Crystal  System  Functional  Remark  Smallest pseudocubic lattice constant [Å]  Intermediate pseudo-cubic cell parameter [Å]  Longest pseudocubic lattice parameter [Å]
antipolar orthorhombic (Pbca) ZrO2 with Ca on 3.12% of the cation sites and compensating vacancies on 1.56% of the O sites  clamped to the polar phase's (001) plane at -1% biaxial strain, in its own lowest orientation, one quasi-random Zr31CaO63 cell  r2SCAN meta-GGA  not checked against measurements  5.025  5.142  5.235
Al-doped m-Hf0.5Zr0.5O2 (P21/c), 6.25 cat% Al, with 1.56% compensating O vacancies  film constrained in plane to the (111) net of the polar phase, biaxially strained by +2%, own lowest-energy orientation, alloy modeled by one Hf15Zr15Al2O63 SQS  DFT (PBEsol)  not checked against measurements  4.940  5.103  5.277
Hf0.5Zr0.5O2 in the tetragonal P42/nmc structure with Gd replacing 6.25% of the cations, charge-balanced by vacancies on 1.56% of the O sites  film constrained in plane to the (001) net of the polar phase, biaxially strained by +2%, own lowest-energy orientation, alloy modeled by one Hf15Zr15Gd2O63 SQS  r2SCAN+rVV10  not checked against measurements; the tetragonal cell is distorted, and is tetragonal only on average  5.156  5.159  5.374
Al-doped m-HfO2 (P21/c), 12.5 cat% Al, with 3.12% compensating O vacancies  film constrained in plane to the (001) net of the polar phase, biaxially strained by 0%, own lowest-energy orientation, alloy modeled by one Hf28Al4O62 SQS  DFT (PBEsol)  not checked against measurements  4.976  5.183  5.243
monoclinic P21/c HfO2 co-doped with In (12.5%) and Nb (12.5%) on the cation sublattice  fully relaxed Hf24In4Nb4O64 supercell, one special quasi-random structure  HSE06 hybrid DFT  not checked against measurements  5.119  5.157  5.312
monoclinic P21/c HfO2 co-doped with Lu (3.12%) and Ta (3.12%) on the cation sublattice  fully relaxed Hf30LuTaO64 supercell, one special quasi-random structure  DFT (PBEsol)  not checked against measurements  5.100  5.176  5.273
tetragonal (P42/nmc) ZrO2 with Si on 6.25% of the cation sites and uncompensated vacancies on 3.12% of the O sites  stress-free, one quasi-random Zr30Si2O62 cell  DFT-LDA  not checked against measurements  5.012  5.043  5.056
monoclinic (P21/c) Hf0.25Zr0.75O2 with Ge on 3.12% of the cation sites  stress-free, one quasi-random Zr24Hf7GeO64 cell  r2SCAN meta-GGA  not checked against measurements  5.138  5.186  5.341
ferroelectric orthorhombic (Pca2_1) HfO2 with 1.56% uncompensated oxygen vacancies (per O site)  lattice-matched to the (111) plane of the polar phase at +2% biaxial strain, in its own lowest-energy orientation, Hf32O63 supercell  r2SCAN+rVV10  not checked against measurements  5.060  5.070  5.276
antipolar orthorhombic (Pbca) HfO2 doped with 37.5 cat.% Sn  fully relaxed Hf20Sn12O64 supercell, one special quasi-random structure  DFT-LDA  not checked against measurements  4.958  5.015  5.168
non-polar orthorhombic (Pbcn) HfO2 with Si on 6.25% of the cation sites, with the dopants filling adjacent cation planes in turn, normal to the polar phase's c axis  fully relaxed Hf30Si2O64 supercell  r2SCAN meta-GGA  not checked against measurements  4.876  5.156  5.694
antipolar orthorhombic (Pbca) ZrO2 with Ce on 6.25% of the cation sites, with the dopants filling adjacent cation planes in turn, normal to the polar phase's c axis  stress-free, Zr30Ce2O64 cell  r2SCAN+rVV10  -  5.063  5.107  5.278